1. Y5NiSe4 in I4/m, biaxially strained by +2.4% in the (001) plane, cell otherwise fixed: LDA density of states within about 0.2 eV of the Fermi level 0.768 states/eV per atom
2. GdZn5 in P6/mmm: PBEsol density of states within about 0.2 eV of the Fermi level 0.404 states/eV per atom, spin polarisation near the Fermi level -7.46 %, largest spin moment on one atom 6.801 μB
3. RhAl2 in I4/mmm: r2SCAN density of states within about 0.2 eV of the Fermi level 0.273 states/eV per atom, mean Fermi velocity 6.307 10⁵ m/s
4. SrMgAg2In2 in P-3m1, biaxially strained by +1% in the (0001) plane, cell otherwise fixed: TM density of states within about 0.2 eV of the Fermi level 0.436 states/eV per atom, mean in-plane stress, positive in tension 1.452 GPa
5. MnCo3Pt2Ni2 in P-4m2, external pressure of 4 GPa: r2SCAN+rVV10 density of states within about 0.2 eV of the Fermi level 0.562 states/eV per atom, spin polarisation near the Fermi level -50.79 %, largest spin moment on one atom 3.728 μB
6. Ge2Si2C in Imm2, biaxial ε_∥ = -3.6%, (100) plane: GFN1-xTB (tight binding) density of states within about 0.2 eV of the Fermi level 0.109 states/eV per atom, energy relative to the unstrained cell 25.73 meV/atom, mean in-plane stress, positive in tension -6.109 GPa
7. MnFe2Pt2Co5 in P4/mmm: PBEsol density of states within about 0.2 eV of the Fermi level 1.035 states/eV per atom, spin polarisation near the Fermi level -19.20 %, largest spin moment on one atom 2.672 μB
8. SnB2VO6 in R-3, -2.4% [0001] uniaxial strain: PBEsol density of states within about 0.2 eV of the Fermi level 0.496 states/eV per atom, spin polarisation near the Fermi level 100 %, largest spin moment on one atom 0.849 μB, energy relative to the unstrained cell 1.577 meV/atom, uniaxial stress, positive in tension -1.966 GPa
9. GaBiSe4 in Cmmm: PBEsol density of states within about 0.2 eV of the Fermi level 0.817 states/eV per atom
10. HfPd7 in Fm-3m: r2SCAN density of states within about 0.2 eV of the Fermi level 0.809 states/eV per atom
11. Rh3Ni4 in C2/m: PBEsol+SOC density of states within about 0.2 eV of the Fermi level 1.873 states/eV per atom
12. SnTiS2Se2 in P-1, at the lattice parameters of SnSiS2Se2: r2SCAN+D3(BJ) density of states within about 0.2 eV of the Fermi level 0.202 states/eV per atom
13. MoNiAg2Al6 in Amm2, -3% [100] uniaxial strain: r2SCAN density of states within about 0.2 eV of the Fermi level 0.323 states/eV per atom, energy relative to the unstrained cell 5.655 meV/atom, uniaxial stress, positive in tension -3.771 GPa
14. ZrNi7 in P-6m2: r2SCAN density of states within about 0.2 eV of the Fermi level 1.339 states/eV per atom, spin polarisation near the Fermi level -70.23 %, largest spin moment on one atom 0.636 μB
15. ordered CdSe0.6Te0.4 in R-3m: MS2 density of states within about 0.2 eV of the Fermi level 0.230 states/eV per atom
16. Y2Pd5Si2 in P4/mmm: HSE06 density of states within about 0.2 eV of the Fermi level 0.259 states/eV per atom, shear modulus (Hill average) 59.83 GPa, Young's modulus (Hill average) 156.6 GPa, elastic constant C11 188.3 GPa, elastic constant C12 102.7 GPa, elastic constant C13 110.2 GPa
17. Ca2IrZnC in P4/mmm, external pressure of 15 GPa: MGGAC density of states within about 0.2 eV of the Fermi level 0.417 states/eV per atom
18. Rh4CuAl3 in R-3m, -0.5% [1-100] uniaxial strain: optB88-vdW density of states within about 0.2 eV of the Fermi level 0.358 states/eV per atom
19. Fe2Co7 in P-31m: PBEsol density of states within about 0.2 eV of the Fermi level 1.057 states/eV per atom, spin polarisation near the Fermi level -64.18 %, largest spin moment on one atom 2.430 μB
20. CaCuO2 in P21/m, external pressure of 6 GPa: PBEsol+U density of states within about 0.2 eV of the Fermi level 0.236 states/eV per atom
21. NiCu in C2: WC density of states within about 0.2 eV of the Fermi level 1.112 states/eV per atom, largest spin moment on one atom 0.241 μB
22. K3MoSe4 in I-43m: v2-sregTM density of states within about 0.2 eV of the Fermi level 0.453 states/eV per atom, spin polarisation near the Fermi level 98.45 %, largest spin moment on one atom 0.792 μB
23. ZrNi3Ge2Si2 in Pm: HSE06 density of states within about 0.2 eV of the Fermi level 0.258 states/eV per atom, shear modulus (Hill average) 53.08 GPa, Young's modulus (Hill average) 139.9 GPa, Poisson's ratio (Hill average) 0.318, longitudinal speed of sound in a polycrystal 5.386 km/s, transverse speed of sound in a polycrystal 2.784 km/s
24. FeRh4AgGa2 in P4/mmm: PBEsol+SOC density of states within about 0.2 eV of the Fermi level 0.500 states/eV per atom, largest spin moment on one atom 3.142 μB, largest orbital moment on one atom, in size 0.064 μB